[RPBE] B on the Si site at the Σ11 (113)[1-10] symmetric tilt grain boundary in fluorite CoSi2, area per solute atom of 0.94 nm² (remark: not checked against measurements): segregation energy at the most stable site, relative to a substitutional site in bulk CoSi2 (negative = favorable segregation) = -1.06 eV